DFT results

Task: estimate the HSE06 with spin-orbit coupling result for Li₃SbSe₄ (P4̄3m).
Answer: HSE06+SOC band gap 2.89 eV, spin splitting at the top of the valence band with the HSE06 hybrid functional 4 meV, VBM Rashba splitting coefficient calculated with HSE06 0.09 eV Å, uniaxial share of the spin texture around the valence band maximum, calculated with HSE06 50 %, HSE06-calculated overall uniaxial share of spin polarisation at the valence band edge 33 % and CBM spin splitting (HSE06) 0.000 meV

Q: What does r2SCAN+rVV10 with independent particles and HSE06's gap, at 2000 nm give for Na3AgS2 (Ibam) (gap: HSE06, wavelength: 2000, thickness: 500) (remark: on HSE06's gap)?
A: The RI at 2000 nm is 2.00 and the birefringence at 2000 nm is 0.056.

Q: What does r2SCAN meta-GGA give for Mn₂Ni₆H₅ (R3̄m)?
A: The density ρ is 7.69 g cm⁻³, the cohesive energy is 3.65 eV/atom and the DOS at EF is 0.242 per eV per atom.

Q: What does DFT (PBE) give for NpRu (Pm3̄m)?
A: The net magnetization is 1.56 Bohr magnetons per atom.

Q: What does r2SCAN+rVV10 give for NH4MnCl3 (P-43m)?
A: The density ρ is 2.40 g cm⁻³, the decomposition energy (negative if stable) is -1 meV/atom and the cohesive energy is 3.42 eV/atom.
Experiment gives NH4MnCl3 (cubic perovskite, Pm-3m) a density of 2.29 g/cm³ (298 K, pycnometry).

Task: estimate the r2SCANh result for BaAlGeH (P3m1).
Answer: calculated direct gap Eg^dir 1.83 eV, density ρ 4.61 g cm⁻³ and decomposition energy (negative if stable) -93 meV/atom

Q: What does r2SCAN meta-GGA give for TlCoMn2O6 (P-31m)?
A: The density ρ is 5.67 g cm⁻³ and the cohesive energy is 4.73 eV/atom.

Task: estimate the r2SCAN meta-GGA result for Cs2RbLuCl6 (Fm-3m).
Answer: atomic volume 36.3 Å^3/atom